| Crystal | Symmetry | System | Theory | Remark | Result | observed |
|---|---|---|---|---|---|---|
| C9H5N | P-1 | +3% biaxial strain in (010), no Poisson relaxation | Hartree-Fock | doubtful: the k-mesh, or the interpolation on it, may be too coarse | calculated bandgap 9.5 eV | - |
| ordered CaCuCrTe0.5S2.5 | Pm | - | HSE | - | calculated bandgap 1.2 eV | - |
| SiGe2C | P3m1 | - | vdW-DF2 | doubtful: it includes the strain energy of another functional's geometry | ΔHf 1.0 eV atom⁻¹ | - |
| Pt3Ni | P4/mmm | uniaxial strain ε = +0.8% along [001] | WC | - | electronic DOS in a window of about ±0.2 eV centered on the Fermi energy 1.515 states/eV per atom; average Fermi velocity 3.278 10⁵ m/s; degree of spin polarisation around EF -18.42 %; largest on-site spin moment 0.724 Bohr magnetons | - |
| BaMoS4 | I41/a | (001) plane strained biaxially by +2.4% | HSE | - | calculated Eg^dir 2.011 eV; strain energy Es 3.843 meV/atom; mean biaxial stress (tension positive) 0.986 GPa | - |
| Mg2LaNbO6 | C2/m | - | sX-LDA | - | calculated bandgap 4.2 eV | - |
| WTiMo2O8 | Cm | - | PBEsol+DMFT | - | calculated bandgap 0.0 eV | - |
| H4MnO2F2 | C2/m | - | HSE06+BSE | - | exciton binding energy (lowest direct state) 1.304 eV; optical reflectance for 589 nm light 4.060 %; refractive index at a wavelength of 589 nm 1.505 | - |
| NpP | Fm-3m | - | GGA-PBEsol | - | atomic volume 21 Å³/atom | - |
| Ni2P | P42/mnm | - | GGA-PBEsol | - | ΔHf -0.1 eV atom⁻¹ | Ni2P (P-62m): formation enthalpy -44 kcal/mol (298 K) |
| CrZn12 | Im-3 | on the lattice of CrAl12 | r²SCAN | - | calculated bandgap 0.0 eV | - |
| BaSrPb | P4/nmm | - | N12 | - | atomic volume 43 Å³/atom | - |
| Li3AsO4 | P-43n | (001) plane strained biaxially by +1.5% | r²SCAN | - | atomic volume 10 Å³/atom | - |
| MnRuZn4 | Immm | - | MACE-MPA-0 (machine-learned potential) | not the ground state | ΔHf -0.1 eV atom⁻¹ | - |
| C6H4S4 | P-1 | at 2 GPa | DD-r²SCANH | - | calculated Eg^dir 3.122 eV | - |
| B2 CoFe | - | - | SCAN | - | electronic DOS in a window of about ±0.2 eV centered on the Fermi energy 0.405 states/eV per atom; average Fermi velocity 5.952 10⁵ m/s; degree of spin polarisation around EF -35.67 %; largest on-site spin moment 2.983 Bohr magnetons | ordered moment 2.8 μB (for Fe, ordered alloy, approximate, neutron diffraction and magnetization) |
| TaW3S2Se6 | P-6m2 | - | r²SCAN+D3(BJ) | - | electronic DOS in a window of about ±0.4 eV centered on the Fermi energy 0.170 states/eV per atom | - |
| Cs3SbO4 | Imm2 | - | LAK | - | CBM effective mass 0.42 m_0 | - |
| Hf3Zr2VN6 | P3m1 | (0001) plane strained biaxially by +2% | HISS | - | atomic volume 12 Å³/atom | - |
| Ca2MgAg4Ga3 | P-4m2 | - | DFT-LDA | - | electronic DOS in a window of about ±0.2 eV centered on the Fermi energy 0.471 states/eV per atom | - |
| ordered In0.75Ga0.25As0.75Sb0.25 | Cm | - | PET-MAD-S 1.6+D3(BJ) (machine-learned potential) | - | atomic volume 28 Å³/atom | - |
| BaCaBiBr | R-3m | - | r²SCAN | - | CBM effective mass 0.67 m_0 | - |
| NiPtCuAl3 | Pmm2 | - | PET-OMat-S (machine-learned potential) | - | atomic volume 16 Å³/atom | - |
| Cs2MnF6 | P-3m1 | (0001) plane strained biaxially by -2% | vdW-DF-cx | - | magnetization M 0.3 Bohr magnetons per atom | - |